{"compound": "NbPd3 (001)/TaS2 (0001)", "method": "r²SCAN+rVV10", "work of separation [J/m^2]": 2.63, "minimum distance across the interface d_min [Å]": 2.38, "contact potential [eV]": -1.36}
{"compound": "4H SiC (10-10)/hexagonal GaN (10-10)", "method": "r²SCAN+rVV10", "work of separation [J/m^2]": 2.61, "minimum distance across the interface d_min [Å]": 1.58, "interface dipole Δ [eV]": 0.58}
{"compound": "Ti2GaN (0001)/SiGe (110)", "method": "r²SCAN+rVV10", "remark": "this method failed a lab check: work of separation", "work of separation [J/m^2]": 3.82}
{"compound": "MoP (10-11)/V2O5 (001)", "method": "r²SCAN+rVV10", "remark": "this method failed a lab check: work of separation", "work of separation [J/m^2]": 1.53}
{"compound": "LaMg3 (111)/rhombohedral Al2O3 (01-12)", "method": "r²SCAN+rVV10", "remark": "this method failed a lab check: work of separation", "work of separation [J/m^2]": 1.67}
{"compound": "Pt (110)/La2Zr2O7 (110)", "method": "r²SCAN+rVV10", "remark": "this method failed a lab check: work of separation", "work of separation [J/m^2]": 1.29}
{"compound": "R-3m RbErO2(0001) on R3m ZrCl2(0001)", "method": "r²SCAN+rVV10", "work of separation [J/m^2]": 0.24, "minimum distance across the interface d_min [Å]": 3.55, "interface dipole Δ [eV]": -1.94}
{"compound": "Pm-3n Mo3Ge(100) on Fm-3m MgSe(100)", "method": "r²SCAN+rVV10", "remark": "this method failed a lab check: work of separation", "work of separation [J/m^2]": 1.27}
{"compound": "Fe3C (010)/SrCN2 (11-20)", "method": "r²SCAN+rVV10", "remark": "this method failed a lab check: work of separation", "work of separation [J/m^2]": 0.91}
{"compound": "interface between Ir (111) and GeO2 (101) (rutile structure)", "method": "r²SCAN+rVV10", "remark": "this method failed a lab check: a work of adhesion's change between two substrates", "work of separation [J/m^2]": 1.48, "work of adhesion W_ad (at most 2γ_metal) [J/m^2]": 1.48, "contact angle [deg]": 119}
{"compound": "interface between Ru (0001) and MoO2 (−101) (tugarinovite type)", "method": "r²SCAN+rVV10", "work of separation [J/m^2]": 2.24, "work of adhesion W_ad (at most 2γ_metal) [J/m^2]": 2.24, "contact angle [deg]": 108, "interfacial distance [Å]": 1.60}
{"compound": "tetragonal GeO2 (110)/cubic CdSe (110)", "method": "r²SCAN+rVV10", "work of separation [J/m^2]": 0.93, "minimum distance across the interface d_min [Å]": 2.24, "interface dipole Δ [eV]": 1.13}
{"compound": "Cmcm ScSi(010) on Pnma InSbS3(001)", "method": "r²SCAN+rVV10", "remark": "this method failed a lab check: work of separation", "work of separation [J/m^2]": 1.24}
{"compound": "interface between Au (111) and IrSi (011) (MnP type)", "method": "r²SCAN+rVV10", "work of separation [J/m^2]": 2.43, "work of adhesion W_ad (at most 2γ_metal) [J/m^2]": 2.43, "contact angle [deg]": 11, "interfacial distance [Å]": 1.89}
{"compound": "CaF2 (110)/cubic LaAlO3 (110)", "method": "r²SCAN+rVV10", "work of separation [J/m^2]": 1.18, "minimum distance across the interface d_min [Å]": 2.22, "interface dipole Δ [eV]": -1.47}
{"compound": "CuAlTe2 (110)/AlInAs2 (100) [zincblende (110)]", "method": "r²SCAN+rVV10", "work of separation [J/m^2]": 1.38, "closest atomic contact across the interface [Å]": 2.34, "interface dipole Δ [eV]": -0.07}
{"compound": "Gd2O3 (110)/InAs (110)", "method": "r²SCAN+rVV10", "work of separation [J/m^2]": 0.65, "minimum distance across the interface d_min [Å]": 2.13, "interface dipole Δ [eV]": -1.58}
{"compound": "NbAu2 (11-20)/NbGa3 (001)", "method": "r²SCAN+rVV10", "work of separation [J/m^2]": 3.60, "minimum distance across the interface d_min [Å]": 2.58, "contact potential [eV]": 0.78}
{"compound": "Au(001) on NbC(110) (rock salt structure)", "method": "r²SCAN+rVV10", "work of separation [J/m^2]": 2.72, "work of adhesion W_ad (at most 2γ_metal) [J/m^2]": 2.72, "contact angle [deg]": 18, "interfacial distance [Å]": 2.14}
{"compound": "TiTc (110)/TiSi2 (021) [Cmcm]", "method": "r²SCAN+rVV10", "work of separation [J/m^2]": 4.18, "minimum distance across the interface d_min [Å]": 2.25, "contact potential [eV]": -0.26}
{"compound": "Fm-3m MgS(100) on P2/c InTaO4(110)", "method": "r²SCAN+rVV10", "work of separation [J/m^2]": 0.86, "minimum distance across the interface d_min [Å]": 1.91, "interface dipole Δ [eV]": -0.10}
{"compound": "R-3m Ba2PCl(10-14) on F-43m InAs(110)", "method": "r²SCAN+rVV10", "work of separation [J/m^2]": 0.65, "minimum distance across the interface d_min [Å]": 2.61, "interface dipole Δ [eV]": -2.00}
{"compound": "P4/nmm InBi(102) on C2/c Nb2O5(100)", "method": "r²SCAN+rVV10", "remark": "this method failed a lab check: work of separation", "work of separation [J/m^2]": 0.37}
{"compound": "Zr3Ge (110)/GdScO3 (100)", "method": "r²SCAN+rVV10", "remark": "this method failed a lab check: work of separation", "work of separation [J/m^2]": 2.37}
{"compound": "Lu2WO6 (100)/BaO2 (001)", "method": "r²SCAN+rVV10", "work of separation [J/m^2]": 1.00, "minimum distance across the interface d_min [Å]": 2.16, "interface dipole Δ [eV]": 1.09}
{"compound": "WSi2 (110)/Cs2S3 (110)", "method": "r²SCAN+rVV10", "remark": "this method failed a lab check: work of separation", "work of separation [J/m^2]": 0.68}
{"compound": "R-3 CrBr3(0001) on P-6m2 InSe(0001)", "method": "r²SCAN+rVV10", "work of separation [J/m^2]": 0.20, "minimum distance across the interface d_min [Å]": 3.63, "interface dipole Δ [eV]": -0.05}
{"compound": "R3m BaTiO3(11-20) on P63/mmc InGaO3(11-20)", "method": "r²SCAN+rVV10", "work of separation [J/m^2]": 1.43, "minimum distance across the interface d_min [Å]": 1.90, "interface dipole Δ [eV]": 0.19}
{"compound": "MgAg (100)/ScAlCO (01-12)", "method": "r²SCAN+rVV10", "remark": "this method failed a lab check: work of separation", "work of separation [J/m^2]": 1.37}
{"compound": "PtSe2 (0001)/HfRu (110)", "method": "r²SCAN+rVV10", "work of separation [J/m^2]": 2.10, "minimum distance across the interface d_min [Å]": 2.41, "contact potential [eV]": 0.43}
{"compound": "ScPt (110)/CuInO2 (01-12)", "method": "r²SCAN+rVV10", "remark": "this method failed a lab check: work of separation", "work of separation [J/m^2]": 2.18}
{"compound": "monoclinic MoTe2 (001)/NbAs (101)", "method": "r²SCAN+rVV10", "work of separation [J/m^2]": 0.95, "minimum distance across the interface d_min [Å]": 2.72, "contact potential [eV]": 0.21}